{"formula": "cobalt aluminide", "sg": "Pm-3m, #221", "case": "uniaxial deformation normal to the (110) planes, Poisson effect suppressed", "xc": "r2SCAN meta-GGA", "remark": "run without spin, though a magnetic state lies lower at the highest stress; past the first instability in r2SCAN", "Co-Al bond length (most elongated bond of this type) under a tensile strain of 15% [angstrom]": 2.692, "Co-Al bond length (most elongated bond of this type) under a tensile strain of 18% [angstrom]": 2.743, "Co-Al bond length (most elongated bond of this type) under a tensile strain of 21% [angstrom]": 2.794, "Co-Al bond length (most elongated bond of this type) under a tensile strain of 24% [angstrom]": 2.846, "Co-Al bond length (most elongated bond of this type) under a tensile strain of 27% [angstrom]": 2.898, "Co-Al bond length (most elongated bond of this type) under a tensile strain of 30% [angstrom]": 2.951}